{"formula": "SiO2 on Si0.5Ge0.5(001) strained to Si", "case": "interstitial H (charge +1; 4.8 Å into the amorphous SiO2 from the interface; nearest its centre are H at 0.0 Å, O at 1.0 Å and O at 1.4 Å) in a stack", "xc": "PBEsol on HSE06 geometries", "remark": "atoms' shifts narrowly missed their lab check; one small model of the interface; the alloy is an ordered stand-in", "initial-state O 1s binding energy shift due to the defect, for a single atom 1.0 Å from the defect centre [eV]": 2.94, "initial-state O 1s binding energy shift due to the defect, for a single atom 1.4 Å from the defect centre [eV]": 1.86, "initial-state Si 2p binding energy shift due to the defect, for a single atom 2.3 Å from the defect centre [eV]": 1.44, "initial-state O 1s binding energy shift due to the defect, for a single atom 2.4 Å from the defect centre [eV]": 1.28, "initial-state contribution to the defect-induced Si 2p binding-energy shift ΔE_B of an individual atom 2.4 Å from the defect center (algebraically lower of 2 distinct shifts at that distance) [eV]": 1.24, "initial-state ΔBE(Si 2p) due to the defect (single atom, higher ΔBE of 2 site types 2.4 Å from defect center) [eV]": 1.37}
{"formula": "a-Al2O3/a-SiO2 stack", "case": "O vacancy with added F (charge +1; 0.3 Å into the amorphous Al2O3 from the interface; nearest its centre are F at 0.0 Å, Si at 1.6 Å and Al at 2.0 Å) in a stack", "xc": "PBEsol on HSE06 geometries", "remark": "atoms' shifts narrowly missed their lab check; one small model of the interface; includes a wider rearrangement of the stack", "initial-state contribution to the defect-induced O 1s binding-energy shift ΔE_B of an individual atom 2.7 Å from the defect center (algebraically 3rd highest of 3 distinct shifts at that distance) [eV]": 0.42, "defect-induced ΔE_B(O 1s) (initial state, one atom 2.7 Å from the defect center, 2nd highest of 3 distinct values there) [eV]": 0.60, "initial-state contribution to the defect-induced O 1s binding-energy shift ΔE_B of an individual atom 2.7 Å from the defect center (algebraically largest of 3 distinct shifts at that distance) [eV]": 0.67, "initial-state Si 2p binding energy shift due to the defect, for a single atom 2.7 Å from the defect centre [eV]": 0.67, "initial-state O 1s binding energy shift due to the defect, for a single atom 2.9 Å from the defect centre [eV]": 0.42, "initial-state contribution to the defect-induced Al 2p binding-energy shift ΔE_B of an individual atom 3.4 Å from the defect center (algebraically lower of 2 distinct shifts at that distance) [eV]": 0.44}
{"formula": "a-HfO2/a-In3GaZn2O8 stack", "case": "O vacancy (charge +2; 4.4 Å into the amorphous HfO2 from the interface; nearest its centre are O at 0.3 Å, Hf at 2.1 Å and Hf at 2.2 Å) in a stack", "xc": "PBEsol on HSE06 geometries", "remark": "atoms' shifts narrowly missed their lab check; one small model of the interface; includes a wider rearrangement of the stack; atoms move off their sites; the defect has rebonded away from its first site", "initial-state ΔBE(O 1s) due to the defect (single atom, higher ΔBE of 2 site types 2.7 Å from defect center) [eV]": 0.40, "initial-state O 1s binding energy shift due to the defect, for a single atom 3.0 Å from the defect centre [eV]": 0.27, "initial-state O 1s binding energy shift due to the defect, for a single atom 3.1 Å from the defect centre [eV]": 0.28, "initial-state O 1s binding energy shift due to the defect, for a single atom 3.2 Å from the defect centre [eV]": 0.26, "initial-state O 1s binding energy shift due to the defect, for a single atom 3.3 Å from the defect centre [eV]": 0.28, "initial-state Hf 4f binding energy shift due to the defect, for a single atom 3.3 Å from the defect centre [eV]": 0.23}
{"formula": "amorphous HfO2 on amorphous InGaZn4O7", "case": "O vacancy with 2 N in place of 2 O beside it (charge 0; 1.1 Å into the amorphous InGaZn4O7 from the interface; nearest its centre are Zn at 1.2 Å, N at 1.6 Å and N at 1.9 Å) in a stack", "xc": "PBEsol on HSE06 geometries", "remark": "atoms' shifts narrowly missed their lab check; one small model of the interface; includes a wider rearrangement of the stack", "initial-state O 1s binding energy shift due to the defect, for a single atom 3.5 Å from the defect centre [eV]": -0.03, "initial-state Zn 2p binding energy shift due to the defect, for a single atom 3.6 Å from the defect centre [eV]": -0.17, "initial-state O 1s binding energy shift due to the defect, for a single atom 3.7 Å from the defect centre [eV]": 0.06, "initial-state O 1s binding energy shift due to the defect, for a single atom 3.9 Å from the defect centre [eV]": -0.03, "initial-state O 1s binding energy shift due to the defect, for a single atom 4.0 Å from the defect centre [eV]": -0.20, "initial-state O 1s binding energy shift due to the defect, for a single atom 4.4 Å from the defect centre [eV]": -0.07}
{"formula": "SiO2 on Si(001) (model 3)", "case": "Si dangling bond (backed by three Si) (charge -1; 0.6 Å into the Si from the interface; nearest its centre are Si at 0.0 Å, Si at 2.4 Å and Si at 2.4 Å) in a stack", "xc": "PBEsol on HSE06 geometries", "remark": "atoms' shifts narrowly missed their lab check; one small model of the interface", "initial-state O 1s binding energy shift due to the defect, for a single atom 4.1 Å from the defect centre [eV]": -0.33}
{"formula": "a-ZrO2/a-Al2O3 stack", "case": "O vacancy (charge +1; spin moment 1 μB; 3.1 Å into the amorphous ZrO2 from the interface; nearest its centre are Zr at 2.4 Å, Zr at 2.4 Å and O at 2.5 Å) in a stack", "xc": "PBEsol on HSE06 geometries", "remark": "atoms' shifts narrowly missed their lab check; one small model of the interface; includes a wider rearrangement of the stack", "initial-state O 1s binding energy shift due to the defect, for a single atom 3.0 Å from the defect centre [eV]": 0.05, "initial-state O 1s binding energy shift due to the defect, for a single atom 3.2 Å from the defect centre [eV]": -0.02, "initial-state contribution to the defect-induced O 1s binding-energy shift ΔE_B, averaged over 2 atoms 3.3 Å from the defect center (algebraically lower of 2 distinct shifts at that distance) [eV]": 0.03, "initial-state ΔBE(O 1s) due to the defect (single atom, higher ΔBE of 2 site types 3.3 Å from defect center) [eV]": 0.16, "initial-state contribution to the defect-induced O 1s binding-energy shift ΔE_B of an individual atom 3.6 Å from the defect center (algebraically lower of 2 distinct shifts at that distance) [eV]": -0.03, "initial-state ΔBE(O 1s) due to the defect (single atom, higher ΔBE of 2 site types 3.6 Å from defect center) [eV]": 0.13}
{"formula": "SiO2 on the polar faces of 4H-SiC", "case": "C dangling bond (backed by three Si) (charge -1; 0.8 Å into the 4H-SiC from the interface at the C face (000-1) of 4H-SiC; nearest its centre are C at 0.0 Å, Si at 1.8 Å and Si at 1.8 Å) in a stack", "xc": "PBEsol on HSE06 geometries", "remark": "atoms' shifts narrowly missed their lab check; one small model of the interface", "initial-state ΔBE(O 1s) due to the defect (single atom, higher ΔBE of 2 site types 3.1 Å from defect center) [eV]": -0.58, "initial-state contribution to the defect-induced Si 2p binding-energy shift ΔE_B of an individual atom 3.4 Å from the defect center (algebraically lower of 2 distinct shifts at that distance) [eV]": -0.57, "initial-state ΔBE(Si 2p) due to the defect (single atom, higher ΔBE of 2 site types 3.4 Å from defect center) [eV]": -0.50}
{"formula": "a-Al2O3/a-InGaZn4O7 stack", "case": "Si on Zn's site with added H (charge +3; 2.3 Å into the amorphous InGaZn4O7 from the interface; nearest its centre are O at 1.6 Å, Zn at 1.9 Å and Zn at 2.1 Å) in a stack", "xc": "PBEsol on HSE06 geometries", "remark": "atoms' shifts narrowly missed their lab check; one small model of the interface; includes a wider rearrangement of the stack", "initial-state O 1s binding energy shift due to the defect, for a single atom 3.7 Å from the defect centre [eV]": 1.50, "initial-state Zn 2p binding energy shift due to the defect, for a single atom 4.2 Å from the defect centre [eV]": 0.55, "initial-state O 1s binding energy shift due to the defect, for a single atom 4.3 Å from the defect centre [eV]": 0.43, "initial-state In 3d binding energy shift due to the defect, for a single atom 4.8 Å from the defect centre [eV]": 0.80, "initial-state O 1s binding energy shift due to the defect, for a single atom 4.9 Å from the defect centre [eV]": 0.58}